Compound	Symmetry	Case	Method	Remark	Magnetic moment [μB/atom]
Ag2CdVTe4	I-42m	-0.5% uniaxial strain along [001]	HISS	doubtful: it relaxed to a cell whose proportions differ from the given one's by over 8%	0.13